DFT results

Fe5Ni (space group P-3m1, no. 164) | r²SCAN | ρ 8.06 g/cc | decomposition energy (negative if stable) 9 meV per atom | cohesive energy per atom 4.71 eV per atom | DOS at the Fermi level 0.41 per eV per atom
RuW in contact with alumina | r2SCAN with HSE06 band edges (remark: a learned potential made the glass; doubtful) | hole injection barrier 4.07 eV
1L-bismuth telluride/1L-tin disulfide | r2SCAN+rVV10 with HSE06 band edges (remark: this method failed a lab check: barrier for holes) | valence-band offset (SnS2 minus Bi2Te3) -1.58 eV
tantalum dioxide (110) (P4_2/mnm) on a lead fluoride (111) (Fm-3m) substrate | r2SCAN+rVV10 with HSE06 band edges (remark: this method failed a lab check: a barrier's change between two metals on one substrate) | electron injection barrier 0.984 eV | hole injection barrier 4.44 eV
I41/amd Zr9S2(110) on Imma Ca3GeO(100) | r2SCAN+rVV10 | closest atomic contact across the interface 2.21 angstrom | interface dipole barrier 1.58 eV
HfIr3(110) (Pm-3m) grown on gadolinium scandate (100) (Pnma) | r2SCAN+rVV10 | closest atomic contact across the interface 2.02 angstrom | interface dipole barrier 0.611 eV
Cu2SiS3(010) (Cc) grown on barium stannate (110) (Pm-3m) | r2SCAN+rVV10 | work of separation 1.67 J/m² | closest atomic contact across the interface 1.63 angstrom | interface dipole barrier 0.842 eV
Pm(0001) (P6_3/mmc) on a praseodymium oxytelluride (101) (I4/mmm) substrate, fit 2 | r2SCAN+rVV10 with HSE06 band edges (remark: this method failed a lab check: a barrier's change between two metals on one substrate; 4f levels left out) | electron injection barrier 0.319 eV | hole injection barrier 1.93 eV
Fm-3m Co2MnSi(111) on Fm-3m Cu(111) | r2SCAN+rVV10 | work of separation 3.53 J/m² | closest atomic contact across the interface 2.28 angstrom | interfacial contact potential -1.17 eV
Nb2Se9(001) (P-1) on indium phosphide (100) (F-43m) | r2SCAN+rVV10 with HSE06 band edges | valence-band offset (Nb2Se9 minus InP) -0.0189 eV | conduction-band offset (Nb2Se9 minus InP) 0.0873 eV
lead titanate (100) (P4mm) on lanthanum oxyselenide (01-11) (P-3m1) | r2SCAN+rVV10 with HSE06 band edges | valence-band offset (PbTiO3 minus La2O2Se) -0.656 eV | conduction-band offset (PbTiO3 minus La2O2Se) -1.06 eV
NbRu(101) (P4/mmm) grown on lead fluorobromide (001) (P4/nmm) | r2SCAN+rVV10 | closest atomic contact across the interface 2.61 angstrom | interface dipole barrier -0.0626 eV